crystal	system	functional	remark	r(Hf_attacked–O_leaving) [Å]	distance from the molecule-derived Br to the attacked Hf site [Å]	Br–H distance (Br from the molecule, H the transferred atom) [Å]	interatomic distance between the departing O and the migrating H [Å]
amorphous Hf2Si2O5N2	reaction Hf-O + HBr → Hf-Br + H-O of one molecule with one Hf-O bond, at one 2.27 Å bond picked as typical, with the attacked Hf bonded to 5 O and 2 N, and the leaving O to 3 Hf at angles of 101° and 106° to the bond, in the product	r2SCAN+rVV10	a learned potential made the glass; other bonds change too; the molecule falls apart with no barrier; the attacked bond doesn't fully break	2.59	2.72	4.16	1.00